transition-state theory on optB88-vdW//r2SCAN+rVV10 predicts that HfCl4 adsorbed on a full inhibitor layer of HCOOH (bound by HCOOH + OH* → CHO2* + H2O; 6.7 per nm²) on a-HfO<sub>2</sub> (6.7 OH/nm²) (supercell area 1.19 nm², p<sub>gas</sub> = 10 Pa) (remark: not checked against measurements; one patch of a glass that a learned potential made; with estimated vibrations) has a log10 of the equilibrium fractional coverage by the intact molecule at 250 °C, ignoring reactions of -3.7.